First-principles data

We ran HSE06 hybrid DFT on tetragonal As2 Ca2 K1 Rb1 (P4mm) (constrained to the RbKCa2P2 lattice) and found that its calculated energy gap is 2.2 eV.